In4Pd5Hf in P4/mmm, neutral Hf on the Pd site (site 2 of 3), 40-atom supercell, referenced to the pure elements
functional: PET-OMAD-S (machine-learned potential)
formation energy: 1.5 eV

AlInY2N4 in Pm, neutral Al vacancy, 32-atom supercell, referenced to the pure elements
functional: HSE06
formation energy: 7.9 eV

PtMg2BaSi in I4mm, neutral interstitial Si, 25-atom supercell, referenced to the pure elements
functional: r2SCAN
formation energy: 0.9 eV

Ir8Nb in I4/mmm, neutral Nb on the Ir site (next to 11 Ir and 1 Nb), Nb-rich environment, 27 atoms per supercell
functional: rVV10
remark: doubtful: it includes the strain energy of another functional's geometry
formation energy: -0.9 eV